First-principles data

## half-Heusler YNiSb
r²SCAN+rVV10 results
energy of formation: -1.00 eV per atom

## NaMgSb in No. 216
r²SCAN+rVV10 results
energy of formation: -0.57 eV per atom

## K3TaTe4 in I-43m
r2SCAN results
energy of formation: -0.96 eV per atom

## KZn₄TlSb₄ in No. 79
r2SCAN results
energy of formation: -0.18 eV per atom

## RbLi3BeO3 in Aem2
r2SCAN results
energy of formation: -2.10 eV per atom

## Y2BiO3Br3 in C2/m
r²SCAN+rVV10 results
energy of formation: -2.61 eV per atom

## CaAl₂Se₄ in No. 66
HSEsol results
energy of formation: -1.38 eV per atom

## Na₂CuP in No. 194
r2SCAN results
energy of formation: -0.34 eV per atom

## ordered Bi₂Se₁.₅S₁.₅ in No. 31
r²SCAN+rVV10 results
energy of formation: -0.44 eV per atom

## Rb2TlLuF6 in Pc
HSE06 results
energy of formation: -3.20 eV per atom

## CoFeCl₄ in No. 74
r²SCAN+rVV10 results
energy of formation: -1.11 eV per atom

## Ba2ZnO2Br2 in C2/m
r2SCAN results
energy of formation: -2.40 eV per atom

## Hg2OBr in C2/c
r²SCAN+rVV10 results
energy of formation: -0.47 eV per atom

## Cs₂NbHO₃ in No. 107
r2SCAN results
energy of formation: -2.01 eV per atom

## KMn2H5 in P-62m
r2SCAN results
energy of formation: -0.08 eV per atom

## Ta₂WAu₂ in No. 139, no spin
r2SCAN results
energy of formation: -0.15 eV per atom

## SmDy₂O₄I in No. 63
PBE results
energy of formation: -3.21 eV per atom

## BaCu₂O₄ in No. 88
r2SCAN results
energy of formation: -1.40 eV per atom

## Rb₂TiTeSe₂ in No. 63
HSEsol results
energy of formation: -1.30 eV per atom

## BaAl₂SiTe₆ in No. 1
r2SCAN results
energy of formation: -0.75 eV per atom

## Li5Ru6Rh4Si5 in I4/mmm
r2SCAN results
energy of formation: -0.56 eV per atom

## AgBiS2 in P3121
r²SCAN+rVV10 results
energy of formation: -0.33 eV per atom
measured: AgBiS2 (phase not stated): formation enthalpy = -118.6 kJ/mol (298 K, EMF)

## CsHTeO₃ in No. 1
r²SCANh results
energy of formation: -1.28 eV per atom

## TiCo4Be2Si in I4/mmm
r2SCAN results
energy of formation: -0.35 eV per atom

## Pd₂AgSn in No. 225
r2SCAN results
energy of formation: -0.38 eV per atom

## NaMnO4 in P3121
PBE results
energy of formation: -1.46 eV per atom

## LiMg2AlSe4 in I-4
HSEsol results
energy of formation: -1.31 eV per atom

## KBiZn2Te4 in P-3m1
HSE06 results
energy of formation: -0.60 eV per atom

## Mo₂N₂ICl₅ in No. 2
r²SCAN+D4 results
energy of formation: -0.78 eV per atom

## BaCo₄O₈ in No. 148
r²SCAN+U results
energy of formation: -1.34 eV per atom

## YMoO3 in R3c
r²SCAN+U results
energy of formation: -2.93 eV per atom

## CaY₃H₆ in No. 166, no spin
PBE results
energy of formation: -0.61 eV per atom